Simulation summary

According to DFT (PBEsol), Mn3Ga4 (Immm) has a density of states within about 0.2 eV of the Fermi level of 0.700 states/eV per atom, a spin polarisation near the Fermi level of -26.26 % and a largest spin moment on one atom of 2.869 μB.
At the vdW-DF2 level, Mg2GdAg (I4/mmm) (at 1.5 GPa) shows a volume of 22.8 Å³/atom.
According to G0W0+BSE, CIN (Pmmn) has a binding energy of the lowest direct exciton of 1.896 eV and a refractive index at 589 nm with excitons of 1.760.
At the PET-OMat-S+D3(BJ) (machine-learned potential) level, ordered ZnSe0.125Te0.875 (Pmm2) shows a formation energy of -0.41 eV/atom.
At the BEEF-vdW level, WGa (I4_1/amd) (remark: doubtful: it includes the strain energy of another functional's geometry) shows a formation energy of 0.52 eV/atom.
According to rev-vdW-DF2, C2INO (P-1) has a hole mass (harmonic mean over directions) of 1.800 m_e.
At the G0W0+BSE level, SrPbTeO6 (P312) shows a binding energy of the lowest direct exciton of 0.638 eV and a refractive index at 589 nm with excitons of 2.031.
According to MS2, Ta2Au2C (R-3m) has a formation energy of -0.35 eV/atom.